First-principles data

formula  space group  case  theory  result
Ge7C  Cm  -  PBEsol  transverse elastic wave velocity in the polycrystal 2.939 km s⁻¹; θ_D from elastic constants 359.4 K
CsLaS2O8  P-3m1  -  r2SCAN  frequency of the lowest Γ-point optical mode (negative values denote imaginary frequencies) -45.87 cm^-1; average ε_∞ 2.333; orientationally averaged refractive index in the long-wavelength limit 1.527; extraordinary minus ordinary refractive index -0.020
Y2InBiO7  Ama2  -  r2SCAN  formation energy per atom -2.5 eV atom⁻¹
ordered Cd0.5Zn0.5S0.625Se0.375  P3m1  -  r2SCAN  volume 24 A^3/atom
ordered Sc0.25Ga0.5Al0.25N  Pmm2  uniaxial [100] strain of +2%  PBEsol  calculated bandgap energy 2.4 eV
SrCaNI  P-3m1  -  r2SCAN+rVV10+SOC  volume 24 A^3/atom
lanthanum iridium telluride La2IrTe  R-3m  -  r2SCAN  volume 30 A^3/atom
Au2ZnAsS4  I-42m  -  SG4  formation energy per atom 0.0 eV atom⁻¹